Relaxed structures from a DFT study of the aqueous cleavage of the Si-N bond of Si(NH2)(OH)2-NH2 (a cluster model of silicon nitride) by water (helped by H3PO4); 3 further explicit waters

They can include metastable forms and fragments. Learned potentials proposed many of the starting structures.

An intermediate (17 H, 2 N, 10 O, 1 P and 1 Si atoms, singlet), relaxed in B3LYP-D4 in a continuum of water:
31
pbc="F F F"
N -2.312 -1.493 -2.314
Si -1.17 -0.048 -1.722
O 0.096 -0.79 -2.459
O -2.105 0.996 -2.61
N -1.482 -0.381 -0.041
O -0.087 1.426 -1.122
O 3.101 -0.75 0.338
P 1.92 -0.384 1.186
O 1.314 0.992 0.918
O 0.758 -1.465 1.039
O 2.373 -0.487 2.704
O -0.794 1.644 2.519
O 2.664 0.014 -2.226
O 0.44 0.099 4.402
H -2.283 -1.585 -3.335
H -2.025 -2.402 -1.936
H 1.642 -0.294 3.372
H 0.534 1.261 -0.301
H -2.257 -1.006 0.178
H -0.105 -1.101 0.637
H 0.45 1.871 -1.799
H -1.539 0.422 0.588
H 1.021 -0.442 -2.368
H -3.297 -1.36 -2.06
H -0.115 -0.668 4.609
H -0.018 1.506 1.921
H -0.814 2.595 2.703
H 3.228 -0.506 -2.816
H 2.901 -0.281 -1.307
H -0.116 0.677 3.82
H -1.922 1.942 -2.517
